First-principles data

We ran HSE06 ΔSCF on r²SCAN+rVV10 geometries on a B atom (bonded to 3 Cl, and to O of the surface) of intact adsorbed BCl3 on hydroxylated m-HfO2(001) at a bridging OH coverage of 7.6 nm⁻² (coverage 0.95 × 10¹⁴ cm⁻²) (remark: not checked against measurements) and found that its core-level B 1s binding-energy shift (relative to B bonded to 3 Cl in gaseous BCl3) is -2.03 eV.
When a Ga atom (bonded to 5 O; 3.89 Å from the defect) at interstitial H (charge +1; as a hydroxyl; nearest metals Ga at 2.5 Å, In at 2.7 Å, In at 3.0 Å, Zn at 3.0 Å and Ga at 3.1 Å) in amorphous mixed oxide of indium, gallium and zinc in the atomic proportions 1:2:1 is calculated with HSE06 on r²SCAN geometries (remark: such values missed their lab check; a learned potential made the glass), the quadrupole coupling C_Q of ⁷¹Ga is 14.8 MHz.
When an O atom (bonded to 2 Hf at 1.94 to 1.96 Å with an angle of 136°; 2.5 Å from the defect's centre; 7.0 Å into the amorphous HfO2 from the other interface) at an O vacancy (charge +2; 6.6 Å into the amorphous HfO2 from the interface) in a stack of HfO2 on (001)-oriented Si is calculated with PBEsol ΔSCF on HSE06 geometries (remark: atoms' shifts narrowly missed their lab check; one small model of the interface), the core-level O 1s binding-energy shift (relative to the mean line inside the amorphous HfO2 without the defect) is -0.39 eV, the initial-state part of the O 1s shift (relative to the mean line inside the amorphous HfO2 without the defect) is -0.31 eV and the final-state (screening) part of the O 1s shift (relative to the mean line inside the amorphous HfO2 without the defect) is -0.08 eV.
We ran DFT (LDA) on polar orthorhombic (Pca21) HfO2 with La on 12.5% of the cation sites and compensating vacancies on 3.12% of the O sites, with the dopants filling adjacent cation planes in turn, normal to the polar phase's a axis (stress-free, Hf28La4O62 cell, single domain, axis 1 the long one and 3 along the polarization as counted from fluorite) (remark: not checked against measurements) and found that its piezoelectric constant d33 is -0.9 pm/V, its piezoelectric constant d31 is 1.1 pm/V, its piezoelectric constant d32 is -1.9 pm/V, its piezoelectric constant d15 is 2.1 pm/V, its piezoelectric constant d24 is 12.1 pm/V and its piezoelectric constant d33,f of a clamped film (along c) is -1.24 pm/V.
When the reaction Rh(Me-amd)(CO)2* → Rh(CO)2* + Me-amd* on Rh(111) precovered with 10.2 O per nm² (1.57 nm² cell, Me-amd: N,N'-dimethylacetamidinate) is calculated with harmonic transition-state theory on r²SCAN+rVV10//rev-vdW-DF2 (remark: the same calculation in rev-vdW-DF2 missed its lab check on clean surfaces' barriers; DFT didn't follow the whole path; the slab's lower magnetic state isn't used; may be too fast, as any rise to the separated fragments isn't counted), the log10 of the forward rate constant in s⁻¹ (200 °C) is 1.5, the log10 of the forward rate constant in s⁻¹ (300 °C) is 3.5, the log10 of the forward rate constant in s⁻¹ (400 °C) is 4.9 and the log10 of the reaction probability per collision from the gas (300 °C, if the layer doesn't block it) is 0.0.
We ran optB88-vdW//rev-vdW-DF2 on O adatom on Ru(10-15) precovered with 8.9 O atoms per nm² (slab area 1.35 × 10⁻¹⁴ cm² per cell) (remark: the same calculation in rev-vdW-DF2 missed its lab check on clean surfaces; the layer rearranges into a higher form than its reference, and a lower one may exist; the search may have missed a lower arrangement of the layer) and found that its formation energy (against H2O(g) and H2(g)) is 0.44 eV.
When the reaction HBr(g) → Br(surface) + 1/2 H2(g) on clean ZrN(100) surface after uptake of 1.2 Br atoms/nm² (periodic surface cell, 0.84 nm² in area) is calculated with r²SCAN+rVV10 (remark: not checked against measurements), the mean reaction energy (from zero up to this coverage) is -2.71 eV.
We ran r²SCAN + SOC on ReCoB in No. 62 (remark: not checked against measurements; the lattice has imaginary phonons at 295 K in one or more functionals) and found that its ballistic conductance per area (across the (111) plane) is 0.564 ×10¹⁵ S/m² and its ballistic conductance per area (mean over all planes) is 0.474 ×10¹⁵ S/m².
We ran rev-vdW-DF2 on CH3 adsorbed on Mo(110) precovered with 1.1 PhMe per nm² (1.75 nm² cell) and found that its net Bader charge on the adsorbate is -0.54 e, its work function change on adsorption is -0.12 eV and its highest harmonic wavenumber of the adsorbate is 2835 cm-1.
We ran DFT (r2SCAN) on interstitial H in amorphous In2O3 (in cells of 150 atoms) (charge +1, H bonded to an O whose In neighbours lie at 2.22, 2.24, 2.43 Å, next O at 2.58 Å from the H) (remark: a learned potential made the glass; this method's wavenumbers just missed their lab check) and found that its harmonic O-H stretch wavenumber is 3660 cm-1, its O-H bond length is 0.971 Å and its Bader charge of H is 0.56 e.
When the band of the O-H stretch of weakly hydrogen-bonded OH bonded to Hf and two La (one mode per cell) at the reacting site after the step O-H* + HfCl4 → O-HfCl3* + HCl on hydroxylated (0001) surface of hexagonal La2O3 with 10.0 OH groups per square nanometer (computational cell 1.2 nm² in area) is calculated with r²SCAN+rVV10 (remark: such values missed their lab check in r2SCAN+rVV10; one of several forms of this termination; the product may have lower forms), the harmonic wavenumber is 3695 cm-1 and the harmonic wavenumber with D in place of H is 2687 cm-1.
When the complex formed by Al-site B and Al-site Be in AlN (charge 0, spin 1/2, about C1 symmetry, nucleus: N with 4 Al at 1.87 to 1.90 Å, 2.93 Å from the atom with the most spin) is calculated with hybrid DFT (HSE06), the net p spin on the atom (in its PAW sphere) is 0.017 electrons.